{"formula": "CBrN", "sg": "P4/nmm, no. 129", "case": "at 1 GPa", "xc": "HSE06+D3", "theoretical minimum vertical band gap [eV]": 6.797}
{"formula": "B₅N₃As₂", "sg": "Cm, no. 8", "xc": "r2SCAN+D3(BJ)", "theoretical minimum vertical band gap [eV]": 0.534}